{"compound": "GeSiO4", "space_group": "Cmmm, orthorhombic", "method": "LDA", "calculated smallest valence-to-conduction band gap at the same k-point [eV]": 2.845}
{"compound": "Mg2Cd4Se3Te3", "space_group": "P3m1, trigonal", "system": "uniaxially strained by -2.4% along [11-20], zero transverse strain", "method": "PBEsol", "average electron effective mass [mₑ]": 0.09}